Calculated properties

| Compound | Case | Functional | Remark | Result |
|---|---|---|---|---|
| 4-layer stack of H-MoTe2 in AbA BcB AbA BcB stacking | bottom-up stacking notation, uppercase anions | rev-vdW-DF2 | not checked against measurements | change in average atomic-site electrostatic potential from layer 1 to layer 2 (numbered from the bottom up) -43.3 mV; change in average atomic-site electrostatic potential from layer 2 to layer 3 (numbered from the bottom up) 51.0 mV; change in average atomic-site electrostatic potential from layer 3 to layer 4 (numbered from the bottom up) -62.6 mV |
| 4-layer WSe₂ slab with the stacking sequence AbA-BaB-AbA-BaB | bottom-up stacking notation, uppercase anions | HSE06 on r²SCAN+rVV10 geometries | not checked against measurements | change in average atomic-site electrostatic potential from layer 1 to layer 2 (numbered from the bottom up) 7.6 mV; change in average atomic-site electrostatic potential from layer 2 to layer 3 (numbered from the bottom up) 0.0 mV; change in average atomic-site electrostatic potential from layer 3 to layer 4 (numbered from the bottom up) -7.6 mV |
| a 3-layer stack of MoS2 in AbA BcB CaC stacking | sites lettered from the bottom, anions in capitals | rev-vdW-DF2 | not checked against measurements | change in average atomic-site electrostatic potential from layer 1 to layer 2 (numbered from the bottom up) -53.1 mV; change in average atomic-site electrostatic potential from layer 2 to layer 3 (numbered from the bottom up) -71.3 mV |
| 4-layer stack of BN in Ab Ca Bc Cb stacking | bottom-up stacking notation, uppercase anions | rev-vdW-DF2 | not checked against measurements | change in average atomic-site electrostatic potential from layer 1 to layer 2 (numbered from the bottom up) -108.0 mV; change in average atomic-site electrostatic potential from layer 2 to layer 3 (numbered from the bottom up) -138.0 mV; change in average atomic-site electrostatic potential from layer 3 to layer 4 (numbered from the bottom up) -30.5 mV |
| a 5-layer stack of WS2 in AbA BcB CaC AbA BaB stacking | sites lettered from the bottom, anions in capitals | rev-vdW-DF2 with spin-orbit coupling | not checked against measurements | change in average atomic-site electrostatic potential from layer 1 to layer 2 (numbered from the bottom up) -51.7 mV; change in average atomic-site electrostatic potential from layer 2 to layer 3 (numbered from the bottom up) -60.7 mV; change in average atomic-site electrostatic potential from layer 3 to layer 4 (numbered from the bottom up) -61.0 mV; change in average atomic-site electrostatic potential from layer 4 to layer 5 (numbered from the bottom up) -9.1 mV |
| 3L-MoSe₂ with the stacking sequence AbA CaC AcA | bottom-up stacking notation, uppercase anions | r²SCAN+rVV10 | not checked against measurements | change in average atomic-site electrostatic potential from layer 1 to layer 2 (numbered from the bottom up) 54.6 mV; interlayer electron transfer from layer 1 up to layer 2 -1.59 ×10¹² cm⁻²; change in average atomic-site electrostatic potential from layer 2 to layer 3 (numbered from the bottom up) -6.7 mV; interlayer electron transfer from layer 2 up to layer 3 0.10 ×10¹² cm⁻² |
| 4-layer stack of InSe in AbbA BccB CbbC BaaB stacking | bottom-up stacking notation, uppercase anions | rev-vdW-DF2 | not checked against measurements | change in average atomic-site electrostatic potential from layer 1 to layer 2 (numbered from the bottom up) 9.7 mV; change in average atomic-site electrostatic potential from layer 2 to layer 3 (numbered from the bottom up) 3.3 mV; change in average atomic-site electrostatic potential from layer 3 to layer 4 (numbered from the bottom up) -27.7 mV |
| stack of α-In2Se3-type In2S3 (fourfold side down), α-In2Se3-type In2S3 (fourfold side up) and α-In2Se3-type In2S3 (fourfold side down) (bottom to top) in AbBcA BaCcB CaAbC stacking | bottom-up stacking notation, uppercase anions | r²SCAN+rVV10 | not checked against measurements | change in average atomic-site electrostatic potential from layer 1 to layer 2 (numbered from the bottom up) 4.5 mV; interlayer electron transfer from layer 1 up to layer 2 -0.30 ×10¹² cm⁻²; change in average atomic-site electrostatic potential from layer 2 to layer 3 (numbered from the bottom up) 7.8 mV; interlayer electron transfer from layer 2 up to layer 3 -0.01 ×10¹² cm⁻² |